DFT results

| Compound | Space group | System | Method | Remark | Result |
|---|---|---|---|---|---|
| LaAu₄Ag₂ | I4/mmm, #139 | - | HSE06 | - | D(E) averaged from about 0.4 eV below to about 0.4 eV above E_F 0.399 states/eV per atom; Hill-averaged shear modulus G_H 25.39 GPa; Young's modulus (Voigt–Reuss–Hill average) 70.16 GPa; elastic constant C11 129.1 GPa; elastic constant C12 90.86 GPa; elastic constant C13 70.88 GPa |
| MgLaAu₄Zn₂(10-10) | R-3m, #166 | slab thickness = 5.1 Å | r2SCAN | - | avg. NN distance r_NN 2.664 angstrom; vertical distance between the film's topmost and bottommost nuclei 3.989 angstrom; closest atom–atom distance 2.528 angstrom |
| Zr₃Ti₂N₅(010) | Immm, #71 | slab thickness = 8.9 Å | PBEsol | - | vacuum work function 2.41 eV |
| Hf₃Te | P1, #1 | neutral missing tellurium atom, 32-atom supercell | r2SCAN | - | average outward movement of the atoms coordinating the defect site -0.148 angstrom; max. displacement of host atoms 0.565 angstrom |
| LiTlZnSe₂(110) | C2/m, #12 | slab thickness = 11.6 Å | HSE06 | - | calculated minimum direct band gap 2.478 eV |
| Rb₂Li₂SiO₄ | P-1, #2 | - | MS-PBEl | doubtful: it includes the strain energy of another functional's geometry | formation energy -2.17 eV/atom |
| RuRh₂(11-20) | P-3m1, #164 | slab thickness = 4.0 Å | HSE06 | - | D(E) averaged from about 0.2 eV below to about 0.2 eV above E_F 0.793 states/eV per atom |
| ilmenite-type zinc metasilicate | - | cadmium substitutional on zinc, 1 of 8 replaced | HSE06 | - | calculated largest energy gap near the Fermi level 5.630 eV; calculated ε(lowest unoccupied) − ε(highest occupied) 5.630 eV |
| NiV₂S₄ | P-1, #2 | - | HISS | - | D(E) averaged from about 0.4 eV below to about 0.4 eV above E_F 0.173 states/eV per atom |
| Rb₄Hg₂O(110) | C2/m, #12 | slab thickness = 8.2 Å | PBEsol | - | vacuum work function 1.91 eV |
| In₂Al₅P₂As₅ | R3m, #160 | silicon substitutional on arsenic (site 1 of 5), 1 of 20 replaced | r2SCAN | - | substitution energy 2.35 eV |
| MnNiCu₂(100) | I-4m2, #119 | slab thickness = 3.6 Å | HSE06 | - | calculated band-gap energy 0.00 eV |
| YAu₅ | F-43m, #216 | - | r2SCAN+SOC | - | formation energy -0.49 eV/atom |
| Mo₃Rh | Pm-3n, #223 | - | PET-OMat-S (machine-learned potential) | - | bulk modulus B 244 GPa |
| HfNb₂C₃ | P-3m1, #164 | - | PBEsol | - | formation energy -0.77 eV/atom |
| Mg3Cd3STe5 | P3m1 | Ga substituting for Cd (next to 3 S and 1 Te), 1 in 12 | HSE06 | - | calculated ε(lowest unoccupied) − ε(highest occupied) 0.000 eV |
| Sr₃HfGe₂O₉ | P-3m1, #164 | selenium substitutional on oxygen (next to 1 Ge and 1 Hf), 1 of 27 replaced | HSE06 | - | calculated largest energy gap near the Fermi level 3.589 eV; calculated ε(lowest unoccupied) − ε(highest occupied) 3.589 eV |
| Y₃Fe₄Ga₄(001) | I-43m, #217 | slab thickness = 10.9 Å | HSE12 | doubtful: it includes the strain energy of another functional's geometry | surface energy σ 1.37 J m-2 |
| MnOF₂(010) | P2₁/c, #14 | slab thickness = 12.3 Å | r2SCAN | - | surface energy σ 0.39 J m-2 |
| Sr₃Zn₃Cd₂InGa₆ | C2, #5 | - | PET-MAD-S 1.6 (machine-learned potential) | - | Hill-averaged shear modulus G_H 33.24 GPa; Young's modulus (Voigt–Reuss–Hill average) 82.29 GPa; max. Γ phonon freq. (computed cell) 214.8 1/cm; enthalpy of mixing ΔH_mix from the Imm2 end members SrZnInGa₂ and SrZnCdGa₂ -1.817 meV/atom; Poisson's ratio (Hill) 0.238; longitudinal acoustic velocity (polycrystalline average) 3.953 km s⁻¹ |
| FeCo₂B₄ | Immm, #71 | - | PET-OMat-S (machine-learned potential) | - | V/N 7.6 Å³ per atom |
| Hf₂ZrTiSe₈ | P2, #3 | sheet, 2 monolayers | HSE06+D3 | - | ionization energy 5.93 eV |
| MoW₂Mn₆Si₃ | C2/m, #12 | - | PBEsol | - | longitudinal acoustic velocity (polycrystalline average) 6.783 km s⁻¹; S-wave velocity of the polycrystalline material 3.687 km s⁻¹; Debye temperature derived from elastic moduli 537.8 K |
| InSnSb | P3m1, #156 | magnesium substitutional on indium, 1 of 9 replaced | HSE06 | - | D(E) averaged from about 0.4 eV below to about 0.4 eV above E_F 0.379 states/eV per atom |